Computed values

V_O with 2 N substituting for 2 adjacent O, near the amorphous ZrO$_2$/amorphous Al$_2$O$_3$ interface, 0.1 Å into the amorphous Al2O3 from interface 1 | HSE06 hybrid DFT (remark: one site in one model; a metastable level; involves a charge at which two N have bonded as N2 or its anion; a nearby site is lower; a lower state of another sort isn't counted; includes a wider rearrangement of the stack; this method missed its lab check) | defect level (+5/+4) above E$_V$ of a-ZrO$_2$ 2.17 eV
O vacancy in the vicinity of the a-SiO$_2$/a-ZrO$_2$ interface, 5.6 Å into the amorphous SiO2 from interface 2, at a site bonded to 2 Si | HISS (remark: one site in one model; a metastable level in HSE06; includes a wider rearrangement of the stack; not converged with the cell's size; the same calculation in HSE06 missed its lab check) | defect level (+2/+1) above E$_V$ of a-ZrO$_2$ 3.60 eV